First-principles data

With r2SCAN+rVV10, we obtain for KOH·2H2O (Imma) a volume of 8.7 Å³ per atom.
Calculations on MgMn3Fe8O16 (P-4m2) with r2SCAN+U yield a volume of 11.0 Å³ per atom.